First-principles data

1. monoclinic MgCr$_5$Te$_3$Se$_5$ [Cm, no. 8]: r²SCAN (remark: doubtful: the cell and its end members may not have kept one structure) formation energy referenced to the F-43m phases of MgCr$_5$Te$_8$ and MgCr$_5$Se$_8$ 9.382 meV atom⁻¹